First-principles data

At the GGA-PBEsol level, a fluorine-on-carbon substitution in 4H-silicon carbide (P63mc, No. 186) (4H polytype, hexagonal C site, charge state +1, F relaxed off-center) (remark: from a small supercell, whose images affect the defect strongly; rough, as an atom is too loosely held to be harmonic) shows an on-site force constant of F (softest direction) of 1.6 eV/Å², an on-site force constant of F (intermediate direction) of 5.8 eV/Å² and an on-site force constant of F (stiffest direction) of 9.7 eV/Å².

At the GGA-PBEsol level, interstitial F in wurtzite BeO (P63mc) (charge -1) shows an on-site force constant of F (softest direction) of 20.1 eV/Å², an on-site force constant of F (intermediate direction) of 27.2 eV/Å² and an on-site force constant of F (stiffest direction) of 27.2 eV/Å².

According to r²SCAN, a fluorine-on-phosphorus substitution in cubic indium phosphide (F-43m, No. 216) (neutral, F relaxed off-center, resembling a vacancy-interstitial pair) (remark: rough, as an atom is too loosely held to be harmonic) has an on-site force constant of F (softest direction) of 0.8 eV/Å², an on-site force constant of F (intermediate direction) of 1.9 eV/Å² and an on-site force constant of F (stiffest direction) of 8.6 eV/Å².

At the HSE level, interstitial fluorine in beta-gallium oxide (net charge -1 e) shows an on-site force constant of F (softest direction) of 7.5 eV/Å², an on-site force constant of F (intermediate direction) of 13.5 eV/Å² and an on-site force constant of F (stiffest direction) of 15.8 eV/Å².

According to r²SCAN, F on O's site in α-Al2O3 (R-3c) (charge -1, F relaxed off the site, like an interstitial beside a vacancy) has an on-site force constant of F (softest direction) of 8.2 eV/Å², an on-site force constant of F (intermediate direction) of 11.1 eV/Å² and an on-site force constant of F (stiffest direction) of 21.6 eV/Å².

According to r²SCAN, F on As's site in cubic BAs (F-43m) (charge +1, 1 unpaired electron, F relaxed off the site) has an on-site force constant of F (softest direction) of 2.9 eV/Å², an on-site force constant of F (intermediate direction) of 3.0 eV/Å² and an on-site force constant of F (stiffest direction) of 22.6 eV/Å².

At the GGA-PBEsol level, a fluorine-on-antimony substitution in zinc-blende gallium antimonide (neutral, F relaxed off-center, resembling a vacancy-interstitial pair) (remark: from a small supercell, whose images affect the defect strongly; the host's gap nearly or wholly closes in this functional; sensitive to a small gap between the defect's levels) shows an on-site force constant of F (softest direction) of 1.1 eV/Å², an on-site force constant of F (intermediate direction) of 1.9 eV/Å² and an on-site force constant of F (stiffest direction) of 4.8 eV/Å².

At the GGA-PBEsol level, a fluorine-on-nitrogen substitution in boron nitride (BN) (F-43m, No. 216) (net charge +2 e) shows an on-site force constant of F (in any direction) of 9.4 eV/Å².

According to r²SCAN, interstitial fluorine in zinc-blende boron phosphide (F-43m, No. 216) (net charge +1 e) (remark: rough, as an atom is too loosely held to be harmonic; its structure depends on the supercell's size) has an on-site force constant of F (softest direction) of 1.6 eV/Å², an on-site force constant of F (intermediate direction) of 5.7 eV/Å² and an on-site force constant of F (stiffest direction) of 34.6 eV/Å².

At the GGA-PBEsol level, F on As's site in zinc-blende AlAs (F-43m) (charge +2, F relaxed off the site) shows an on-site force constant of F (softest direction) of 2.4 eV/Å², an on-site force constant of F (intermediate direction) of 3.4 eV/Å² and an on-site force constant of F (stiffest direction) of 6.4 eV/Å².

At the r²SCAN level, interstitial fluorine in rock-salt magnesium oxide (net charge -1 e) shows an on-site force constant of F (in any direction) of 22.2 eV/Å².

At the r²SCAN level, a fluorine-on-phosphorus substitution in zinc-blende gallium phosphide (neutral, F relaxed off-center, resembling a vacancy-interstitial pair) shows an on-site force constant of F (softest direction) of 1.5 eV/Å², an on-site force constant of F (intermediate direction) of 2.9 eV/Å² and an on-site force constant of F (stiffest direction) of 8.1 eV/Å².

At the HSE level, interstitial fluorine in carbon (C) (Fd-3m, No. 227) (charge-neutral, 1 unpaired spin) (remark: from a small supercell, whose images affect the defect strongly; rough, as an atom is too loosely held to be harmonic) shows an on-site force constant of F (softest direction) of 5.3 eV/Å², an on-site force constant of F (intermediate direction) of 10.7 eV/Å² and an on-site force constant of F (stiffest direction) of 94.4 eV/Å².

At the r²SCAN level, interstitial fluorine in wurtzite gallium nitride (P63mc, No. 186) (net charge -1 e) shows an on-site force constant of F (softest direction) of 11.9 eV/Å², an on-site force constant of F (intermediate direction) of 15.9 eV/Å² and an on-site force constant of F (stiffest direction) of 15.9 eV/Å².

According to r²SCAN, interstitial F in zinc-blende InAs (F-43m) (charge -1) (remark: the host's gap nearly or wholly closes in this functional) has an on-site force constant of F (in any direction) of 3.2 eV/Å².

According to HSE, a fluorine-on-nitrogen substitution in wurtzite indium nitride (net charge +2 e) has an on-site force constant of F (softest direction) of 2.2 eV/Å², an on-site force constant of F (intermediate direction) of 2.6 eV/Å² and an on-site force constant of F (stiffest direction) of 2.6 eV/Å².

At the GGA-PBEsol level, F on As's site in zinc-blende GaAs (F-43m) (charge +2, F relaxed off the site) shows an on-site force constant of F (softest direction) of 1.5 eV/Å², an on-site force constant of F (intermediate direction) of 2.9 eV/Å² and an on-site force constant of F (stiffest direction) of 4.8 eV/Å².

According to GGA-PBEsol, a fluorine-on-phosphorus substitution in zinc-blende aluminum phosphide (neutral, F relaxed off-center, resembling a vacancy-interstitial pair) has an on-site force constant of F (softest direction) of 2.0 eV/Å², an on-site force constant of F (intermediate direction) of 2.8 eV/Å² and an on-site force constant of F (stiffest direction) of 10.2 eV/Å².

According to HSE, a fluorine-on-oxygen substitution in bixbyite indium oxide (Ia-3, No. 206) (net charge +1 e) has an on-site force constant of F (softest direction) of 3.4 eV/Å², an on-site force constant of F (intermediate direction) of 4.5 eV/Å² and an on-site force constant of F (stiffest direction) of 9.1 eV/Å².